Calculated properties

Sr2Rh3Sn (R-3m, rhombohedral), neutral Rh vacancy defect, supercell size: 24 atoms, reference: pure elements by SG4 (remark: doubtful: it includes the strain energy of another functional's geometry) => E_form 1.0 eV
EuIn4 (C2/m, monoclinic), (110) surface plane, 8.8 Å thick layer by DFT-PBEsol => magnetic moment 1.4 Bohr magnetons per atom
Ni2CuAl3 (P4/mmm), Au substituting for Cu, 1 in 4 by DFT-HSE06 => energy of substitution -0.1 eV
Sr3Ag2Ga7 (C2/m, monoclinic), neutral Sr vacancy defect (20-fold site), supercell of 36 atoms by MS0 => mean density of states in a window of roughly ±0.4 eV centred on EF 0.369 states/eV per atom
CuWO3F2 (P2_1/m, monoclinic), Ni incorporated on the Cu sublattice, 1/4 substitution by DSH => computed largest gap near EF 5.862 eV, computed energy of the lowest unoccupied state relative to the highest occupied state 5.862 eV, total spin moment per cell 5 μ_B, max. atomic spin moment ms 1.849 μ_B
SnGeSb4Te8 (Pm, monoclinic), neutral Te-on-Sb antisite defect (site 2 of 4), supercell of 28 atoms by HSE06+D3(BJ) => computed energy of the lowest unoccupied state relative to the highest occupied state 0.000 eV
AgAuCuSn (P2_1/m, monoclinic) by DFT-HSE06 => mean density of states in a window of roughly ±0.2 eV centred on EF 0.245 states/eV per atom
La3Pd4 (P2_1/m, monoclinic), neutral La vacancy defect (7-fold site), supercell size: 28 atoms, chemical potential limit: La-rich by N12 (remark: doubtful: it includes the strain energy of another functional's geometry) => E_form 3.1 eV